First-principles data

According to DFT-LDA, a neutral vacancy on the gallium sublattice (VGa) (site 4 of 6) in InGa₆As₇ [No. 160] (supercell of 42 atoms) (remark: doubtful: the moment doesn't fit the electron count, so bands are partly filled on this k-mesh) has a net magnetic moment of the simulation cell (spin only) of 0.839 Bohr magnetons and a highest spin magnetic moment among all atomic sites of 0.100 Bohr magnetons.

At the rev-vdW-DF2 level, indium substituting for manganese (InMn) (next to 4 Br and 2 S) in MnBiS₂Br [No. 12] (1 out of 6) (remark: not the ground state) shows a net magnetic moment of the simulation cell (spin only) of 24 Bohr magnetons and a highest spin magnetic moment among all atomic sites of 4.307 Bohr magnetons.